First-principles data

Calculations on SrGa2Se2Te2 (space group Cccm) with DFT-PBEsol yield a lowest optical phonon frequency at Γ (imaginary shown as negative) of 35.87 cm^-1. With DFT-r2SCAN, we obtain for GePb (space group No. 156) a lowest optical phonon frequency at Γ (imaginary shown as negative) of 14.44 cm^-1. Calculations on CaHMgSb (space group No. 129) with DFT-PBEsol yield a lowest optical phonon frequency at Γ (imaginary shown as negative) of 91.37 cm^-1. Calculations on In2Rh2Sn (space group No. 164) (-3% isotropic strain within the (0001) plane) with SevenNet-l3i5 (machine-learned potential) yield a lowest optical phonon frequency at Γ (imaginary shown as negative) of 95.42 cm^-1.